{"compound": "ZnO(0001) (wurtzite, hydroxylated, 5.6 bridging OH/nm²)", "system": "surface Zn atom (bonded to 4 O, and to Cl of the adsorbate; 1.2 Å below the adsorbate-free surface's top heavy atom; one of 2 alike) beside reacted Cl2 (split into Cl (on Zn) and Cl (on O and Zn)), coverage 0.92 per nm²", "method": "r2SCAN ΔSCF on r2SCAN+rVV10 geometries", "remark": "its lab check passed, but had no case like this; the slab has an unscreened polarization field; other products may be lower", "final-state component of the Zn 2p3/2 CLS (referenced to the substrate line) [eV]": 0.26}